According to PET-OMAD-S (machine-learned potential), hcp potassium in P6₃/mmc has a ΔE vs. BCC of -0.08 meV per atom.